Simulation summary

Calculations on 2H-WSe$_{2}$ (P63/mmc) with 6.25% of the Se atoms replaced by Te (2.0×10²¹ cm⁻³) (bulk layered crystal, periodic array of neutral dopants, at the undoped r2SCAN+rVV10 lattice, no spin-orbit coupling) with HSE06 on r2SCAN+rVV10 geometries (remark: not checked against measurements) yield a number of free carriers per dopant atom in the host bands of 0.00, a theoretical host bandgap before doping of 1.496 eV and a theoretical E$_{g}$ between filled and empty bands (doped supercell, sampled k-points) of 1.419 eV.

Calculations on rutile GeO$_{2}$ (P42/mnm) with Hf at 4.17% of the Ge positions and a dopant density of 1.5 × 10²¹ /cm³ (periodic array of neutral dopants, at the undoped r2SCAN lattice, no spin-orbit coupling) with LAK on r2SCAN geometries (remark: not checked against measurements) yield a number of free carriers per dopant atom in the host bands of 0.00.

Calculations on Zn-doped 4H-SiC (P6₃mc, 1.56% of Si sites substituted, 7.6×10²⁰ cm⁻³) (periodic array of neutral dopants, site beside 4 C (hexagonal), at the undoped r2SCAN lattice, site symmetry 3m, no spin-orbit coupling) with HSE06 on r2SCAN geometries (remark: not checked against measurements; another form is close in energy, and other methods may prefer it; one dopant per cell can't show mixed charge states) yield a number of free carriers per dopant atom in the host bands of 0.00.

Calculations on MgZnO$_{2}$:W (space group Pmc2₁) with W substituting 6.25% of Mg, [W_Mg] = 1.3×10²¹ cm⁻³ (ordered alloy, periodic array of neutral dopants, at the undoped r2SCAN lattice, site symmetry m, no spin-orbit coupling) with LAK on r2SCAN geometries (remark: not checked against measurements; another form is close in energy, and other methods may prefer it; one dopant per cell can't show mixed charge states) yield a number of free carriers per dopant atom in the host bands of 0.00.

Calculations on InAlP2 (P-4m2) with Ge on 6.25% of the In sites (6.8×10²⁰ cm⁻³) (ordered alloy, periodic array of neutral dopants, at the undoped r2SCAN lattice, no spin-orbit coupling) with TASK on r2SCAN geometries (remark: not checked against measurements; one dopant per cell can't show mixed charge states) yield a number of free carriers per dopant atom in the host bands of 0.00.

With LAK on r2SCAN geometries, we obtain for P63mc 4H-SiC with 2.78% Se occupancy of the C sublattice (1.3×10²¹ cm⁻³) (periodic array of neutral dopants, site beside 4 Si (hexagonal), at the undoped r2SCAN lattice, site symmetry m, no spin-orbit coupling) (remark: not checked against measurements; another form is close in energy, and other methods may prefer it; one dopant per cell can't show mixed charge states) a number of free carriers per dopant atom in the host bands of 0.00.

Calculations on substitutionally Ge-doped Zn$_{2}$SnO$_{4}$ (P$_{4122}$) (12.5% of Zn sites, 3.1×10²¹ cm⁻³) (periodic array of neutral dopants, site beside 4 O, at the undoped r2SCAN lattice, site symmetry 2, no spin-orbit coupling) with HSE06 on r2SCAN geometries (remark: not checked against measurements; another form is close in energy, and other methods may prefer it; one dopant per cell can't show mixed charge states) yield a number of free carriers per dopant atom in the host bands of 0.00.

With DFT (r2SCAN), we obtain for cubic SrTiO3 (Pm-3m) with Si on 6.25% of the Ti sites (1.0×10²¹ cm⁻³) (periodic array of neutral dopants, at the undoped r2SCAN lattice, no spin-orbit coupling) (remark: not checked against measurements) a number of free carriers per dopant atom in the host bands of 0.00.

With HSE06 on r2SCAN geometries, we obtain for P63mc 4H-SiC with 6.25% Tl occupancy of the C sublattice (3.0×10²¹ cm⁻³) (periodic array of neutral dopants, site beside 4 Si (hexagonal), at the undoped r2SCAN lattice, site symmetry 3m, no spin-orbit coupling) (remark: not checked against measurements; the structure may be peculiar to so small a cell; another form is close in energy, and other methods may prefer it; one dopant per cell can't show mixed charge states) a number of free carriers per dopant atom in the host bands of 0.00.

With HSE06 on r2SCAN+rVV10 geometries, we obtain for 2H-phase MoS$_{2}$ (P63/mmc) with 2.08% Te-for-S substitution (dopant concentration 7.7×10²⁰ cm⁻³) (bulk layered crystal, periodic array of neutral dopants, at the undoped r2SCAN+rVV10 lattice, no spin-orbit coupling) (remark: not checked against measurements) a number of free carriers per dopant atom in the host bands of 0.00, a theoretical host bandgap before doping of 1.489 eV and a theoretical E$_{g}$ between filled and empty bands (doped supercell, sampled k-points) of 1.420 eV.

Calculations on heavily Sn-doped GaN (P6₃mc) at a doping level of 6.1×10²⁰ cm⁻³ (1.39% of N replaced) (periodic array of neutral dopants, at the undoped r2SCAN lattice, no spin-orbit coupling) with DFT (r2SCAN) (remark: not checked against measurements; one dopant per cell can't show mixed charge states) yield a number of free carriers per dopant atom in the host bands of 0.00.

Calculations on diamond (Fd-3m) with In on 1.56% of the C sites (2.8×10²¹ cm⁻³) (periodic array of neutral dopants, at the undoped r2SCAN lattice, no spin-orbit coupling) with HSE06 on r2SCAN geometries (remark: not checked against measurements; one dopant per cell can't show mixed charge states) yield a number of free carriers per dopant atom in the host bands of 0.00.

Calculations on InP (F-43m) with 6.25% of the P atoms replaced by As (1.2×10²¹ cm⁻³) (periodic array of neutral dopants, at the undoped r2SCAN+rVV10 lattice, no spin-orbit coupling) with DFT (r2SCAN) (remark: not checked against measurements) yield a number of free carriers per dopant atom in the host bands of 0.00.

Calculations on 2H-phase MoSe$_{2}$ (P63/mmc) with 4.17% Os-for-Mo substitution (dopant concentration 6.7×10²⁰ cm⁻³) (bulk layered crystal, periodic array of neutral dopants, at the undoped r2SCAN+rVV10 lattice, site symmetry mm2, no spin-orbit coupling) with r2SCAN on r2SCAN+rVV10 geometries (remark: not checked against measurements; another form is close in energy, and other methods may prefer it; one dopant per cell can't show mixed charge states) yield a number of free carriers per dopant atom in the host bands of 0.00.

Calculations on P63mc 4H-SiC with 2.78% Tl occupancy of the Si sublattice (1.3×10²¹ cm⁻³) (periodic array of neutral dopants, site beside 4 C (hexagonal), at the undoped r2SCAN lattice, site symmetry 3m, no spin-orbit coupling) with HSE06 on r2SCAN geometries (remark: not checked against measurements; another form is close in energy, and other methods may prefer it; one dopant per cell can't show mixed charge states) yield a number of free carriers per dopant atom in the host bands of 0.00.

Calculations on P63mc 4H-SiC with 2.78% Be occupancy of the C sublattice (1.3×10²¹ cm⁻³) (periodic array of neutral dopants, site beside 4 Si (quasi-cubic), at the undoped r2SCAN lattice, site symmetry 3m, no spin-orbit coupling) with TASK on r2SCAN geometries (remark: not checked against measurements; another form is close in energy, and other methods may prefer it; one dopant per cell can't show mixed charge states) yield a number of free carriers per dopant atom in the host bands of 0.00.